decomposition of surface-bound CH3CH(CH3)OH to surface-bound CH3C(CH3)OH and H on Ru(0001) with 2.9 coadsorbed CH2CHCH2 per nm², slab cell with a surface area of 1.02 nm²; optB88-vdW//rev-vdW-DF2 (remark: the same calculation in rev-vdW-DF2 missed its lab check on clean surfaces' barriers; it binds differently on the clean surface); change in transition-state energy from the clean surface, with both energies relative to the gas: 0.32 eV
reaction of H3PO4 with SiF3–OSi(OH)3 (model compound for SiO2) that cleaves the Si–O linkage in aqueous solution, 1 M etchant, 6 more waters treated explicitly, associative channel; ωB97M-V/C-PCM//B3LYP-D4 (remark: this method missed its lab check; a lower path may exist); maximum Gibbs energy rise from the reactants or any minimum to a later transition state at 25 °C: 53.9 kJ mol⁻¹; log10 of the reaction rate per bond in 1/s from the Eyring equation at 25 °C with 1 M etchant: 3.3
rutile TiO2 [P42/mnm], Os on Ti's site, net spin 2 μB at charge 0 and 1 μB at charge -1; DD-r2SCAN (remark: the carrier changes its orbital on the way; depends on the cell's size; from an extrapolated curve; such barriers missed their lab check, and real ones can be far lower); classical electron-capture energy barrier from the crossing of the configuration-coordinate curves, initial charge 0: 0.00 eV
MgO, F_{O}-B_{Mg} associate, charge -1, spin 1/2, about Cs symmetry, nucleus: O with 1 B at 1.41 Å and 5 Mg at 2.01 to 2.42 Å, 1.41 Å from the atom with the most spin; hybrid DFT (HSE06); a_iso(¹⁷O): -13.3 MHz; ¹⁷O anisotropic HFCC A_aniso (A∥ = A_iso + 2A_aniso): -15.1 MHz; eQV_zz/h at the ¹⁷O nucleus: 3.24 MHz; ηQ: 0.23; spin density integrated over the atom's Voronoi cell: 0.085 electrons; s contribution to the site's PAW-sphere spin magnetisation: 0.002 electrons
the gas-phase ligand exchange Ru(CH3)Cp(CO)2 + AlCl3 → RuCpCl(CO)2 + Al(CH3)Cl2; transition-state theory with Eckart tunneling on ωB97M-V//ωB97X-D3(BJ) (remark: not checked against measurements); log10 of the high-pressure-limit rate constant (cm³ molecule⁻¹ s⁻¹) at 100 °C: -19.1; log10 of the high-pressure-limit rate constant (cm³ molecule⁻¹ s⁻¹) at 200 °C: -18.3; log10 of the high-pressure-limit rate constant (cm³ molecule⁻¹ s⁻¹) at 300 °C: -17.7; log10 of the high-pressure-limit rate constant (cm³ molecule⁻¹ s⁻¹) at 400 °C: -17.3
amorphous Ga2O3, Ga atom (neighbours O at 1.85, 1.85 and 1.89 Å; nearest metal Ga at 2.82 Å; 1.41 Å from the defect) with the most spin in its sphere at an O vacancy with one H 2.9 Å away (charge 0; as H on metal; the missing O was bonded to 3 Ga; the metals nearest to the vacant site are Ga at 1.4 Å, Ga at 1.8 Å, Ga at 2.6 Å, Ga at 3.4 Å and Ga at 3.5 Å); LAK on r2SCAN geometries (remark: a learned potential made the glass; this form is never the stable one in HSE06); atomic s spin population ρs in the PAW sphere: 0.113 electrons; p spin population ρp inside the atom's PAW sphere: 0.107 electrons; d-orbital spin population in the atom's PAW sphere: 0.007 electrons
alpha-quartz GeO2, P_{Ge}, charge +1, C2 symmetry, local vibrational mode: the 5th highest of 9, in a phonon gap; DFT (r2SCAN) (remark: its lab check passed, but had no case like this); ω_harm: 665 cm-1
orthorhombic TiSi2 [Fddd], C54, b < a < c, uniaxial strain ⊥ (010), transverse lattice vectors fixed; DFT (r2SCAN) (remark: not checked against measurements; in r2SCAN an instability sets in before the peak); ideal strength under uniaxial strain (first maximum of the true stress): 29.6 GPa; engineering strain at the peak of the tensile stress–strain curve: 19.4 %; ideal strength normalized by the longitudinal modulus: 0.088